## TeSeO4 (Ima2), -3% biaxial strain in the (100) plane
r2SCAN results
longest distance from Te to its first shell of neighbours: 2.225 Å
strain normal to the (100) plane: 0.310 %

## BiSrCs (P4/nmm), at 3 gigapascals
LDA results
volume: 40 Å³ per atom